Calculations on CH$_3$CH$_2$OH on CO-precovered Mo(110) (10.7 CO/nm²) (cell cross-section 1.12 nm^2) with r²SCAN+rVV10//rev-vdW-DF2 (remark: the same calculation in rev-vdW-DF2 missed its lab check on clean surfaces) yield a binding energy to the surface (negative if bound) of -0.72 eV and a change in adsorption energy relative to the clean surface (positive = weaker binding) of 0.35 eV.

With RPBE//rev-vdW-DF2, we obtain for HI adsorbed on Rh(111) with an F precoverage of 11.9 nm⁻² (cell cross-section 1.01 nm^2) (remark: the same calculation in rev-vdW-DF2 missed its lab check on clean surfaces; an adsorbed state may be short-lived) a binding energy to the surface (negative if bound) of 0.63 eV and a change in adsorption energy relative to the clean surface (positive = weaker binding) of 0.78 eV.

With rev-vdW-DF2, we obtain for O$_3$ on clean Cu(110) (adsorbed as the whole molecule, 0.93 per square nanometre) (remark: the same calculation in r2SCAN+rVV10 missed its lab check; at best metastable, as a reacted form is lower in r2SCAN+rVV10) a ΔE$_{ads}$ (negative means binding) of -3.20 eV.

With r²SCAN+rVV10, we obtain for SiH$_2$Cl$_2$ on 1 ML OH-capped Si(111) (one OH atop each top Si) (adsorbed as the whole molecule, 0.87 per square nanometre) (remark: not checked against measurements; an idealized termination) a ΔE$_{ads}$ (negative means binding) of -0.41 eV.

With optB88-vdW//rev-vdW-DF2, we obtain for AlH(CH$_3$)$_2$ adsorbed on Al/Ni-terminated NiAl(110) precovered with 1.2 iPr-amd per nm² (1.64 nm² cell, iPr-amd: N,N'-diisopropylacetamidinate) (remark: the same calculation in rev-vdW-DF2 missed its lab check on clean surfaces) a binding energy to the surface (negative if bound) of -1.77 eV.

Calculations on Ir(CH$_2$CHCH$_2$)(CO)$_3$(ads) on Ir(100) with RPBE//rev-vdW-DF2 (remark: the same calculation in rev-vdW-DF2 missed its lab check) yield a binding energy to the surface (negative if bound) of -2.99 eV and a formation energy referenced to solid Ir and gas-phase CH$_4$, H$_2$O and H$_2$ of 6.93 eV.

Calculations on Hf(CH3O)(MeCp)2(CH3) adsorbed on Hf/N-terminated HfN(100) with rev-vdW-DF2 (remark: this method missed its lab check) yield a binding energy to the surface (negative if bound) of -2.26 eV and a formation energy referenced to solid Hf and gas-phase CH$_4$, H$_2$O and H$_2$ of 9.02 eV.

Calculations on SiH3(NiPr2) adsorbed on bare bixbyite In2O3(111) (coverage 0.56 per nm², intact) with RPBE-D3//r²SCAN+rVV10 (remark: not checked against measurements; at best metastable, as a reacted form is lower in r2SCAN+rVV10) yield a ΔE$_{ads}$ (negative means binding) of -0.69 eV.

Calculations on surface-bound cyclo-CH$_2$CH$_2$CH$_2$CH$_2$CH$_2$ on Si-terminated, (210)-oriented HfSi (unit cell with b < c < a) with optB88-vdW//rev-vdW-DF2 (remark: the same calculation in rev-vdW-DF2 missed its lab check) yield a binding energy to the surface (negative if bound) of -0.64 eV and an E$_f$ (vs. CH$_4$(g), H$_2$(g)) of 2.83 eV.

Calculations on O$_3$ on GaN(10$\bar{1}$0) with every top Ga capped by one NH$_2$ and every top N capped by one H (adsorbed as the whole molecule, 1.01 per square nanometre) with r²SCAN+rVV10 (remark: not checked against measurements; at best metastable, as a reacted form is lower in r2SCAN+rVV10) yield a ΔE$_{ads}$ (negative means binding) of -0.72 eV.

Calculations on C$_2$H$_2$* on Al/Cu-terminated θ-CuAl$_2$(101) with rev-vdW-DF2 (remark: this method missed its lab check) yield a binding energy to the surface (negative if bound) of -2.01 eV and an E$_f$ (vs. CH$_4$(g), H$_2$(g)) of 2.49 eV.

With r²SCAN+rVV10//rev-vdW-DF2, we obtain for TiI₄ on Al-terminated Al₃Ti(110) with a preadsorbed C₂H₅ density of 5.7 × 10¹⁴ cm⁻² (cell cross-section 1.4 nm^2) (remark: the same calculation in rev-vdW-DF2 missed its lab check on clean surfaces) a binding energy to the surface (negative if bound) of -0.50 eV.